Simulation summary

| Crystal | Symmetry | Case | Theory | Remark | Result |
|---|---|---|---|---|---|
| tantalum disulfide (TaS₂) | - | 2D sheet, both in-plane lattice constants changed by +2% | MS2 | - | density of states within about 0.2 eV of the Fermi level 0.547 states/eV per atom; mean in-plane stress, positive in tension 2.287 N/m |
| Mn3CuZn4 | Cmmm | - | WC | - | density of states within about 0.2 eV of the Fermi level 0.673 states/eV per atom; spin polarisation near the Fermi level -48.80 %; largest spin moment on one atom 2.945 μB |
| Ge₃C | P-4m2 | [100] axis strained uniaxially by +1% | PW91 | - | density of states within about 0.2 eV of the Fermi level 0.104 states/eV per atom |
| GaRhLi₂ | F-43m | in the unit cell of Li₂AuGa | DFT-LDA | - | density of states within about 0.2 eV of the Fermi level 0.349 states/eV per atom; mean Fermi velocity 7.420 10⁵ m/s |
| NiCoRuSi₆ | P3m1 | under 4.5 GPa pressure | r²SCAN | - | density of states within about 0.2 eV of the Fermi level 0.300 states/eV per atom |
| Zn₂AuV | P4/mmm | in the unit cell of MnAuZn₂ | GGA-PBE | - | density of states within about 0.2 eV of the Fermi level 0.554 states/eV per atom; mean Fermi velocity 4.139 10⁵ m/s |
| rock-salt aluminum phosphide | - | - | GGA-PBE | - | density of states within about 0.2 eV of the Fermi level 0.339 states/eV per atom; mean Fermi velocity 6.496 10⁵ m/s; energy relative to the zinc blende structure 287.8 meV/atom |
| Al₂GaCaAs | P3m1 | -3% uniaxial deformation along [0001], cell otherwise fixed | GGA-PBE | - | density of states within about 0.2 eV of the Fermi level 0.234 states/eV per atom; energy relative to the unstrained cell 5.652 meV/atom; uniaxial stress, positive in tension -2.611 GPa |
| Li₂BC₂ | I4/mmm | in the unit cell of Ga₂BC₂ | optB88-vdW | - | density of states within about 0.2 eV of the Fermi level 0.534 states/eV per atom |
| SnSi3C2Ge2 | Pmm2 | - | r²SCAN | - | density of states within about 0.2 eV of the Fermi level 0.198 states/eV per atom |
| SnGeSi | P3m1 | [0001] axis strained uniaxially by +2.4% | GGA-PBE | - | density of states within about 0.2 eV of the Fermi level 0.054 states/eV per atom; energy relative to the unstrained cell 5.087 meV/atom; uniaxial stress, positive in tension 2.574 GPa |
| monoclinic cobalt monogermanide | C2/m | - | GGA-PBEsol | - | density of states within about 0.2 eV of the Fermi level 0.537 states/eV per atom |
| TiCoSi | P-62m | +1% biaxial strain in the (0001) plane | GGA-PBEsol | - | density of states within about 0.2 eV of the Fermi level 0.796 states/eV per atom; energy relative to the unstrained cell 3.035 meV/atom |
| MnNiP | P-62m | +1.6% biaxial strain in the (10-10) plane | GGA-PBEsol | - | density of states within about 0.2 eV of the Fermi level 0.604 states/eV per atom; spin polarisation near the Fermi level -61.01 %; largest spin moment on one atom 2.331 μB; energy relative to the unstrained cell 5.306 meV/atom; mean in-plane stress, positive in tension 4.885 GPa |
| L12 Pt3In | Pm-3m | - | DFT-LDA | doubtful | density of states within about 0.2 eV of the Fermi level 0.737 states/eV per atom |
| cubic perovskite barium metaplumbate | - | - | r²SCAN | doubtful | density of states within about 0.2 eV of the Fermi level 0.064 states/eV per atom |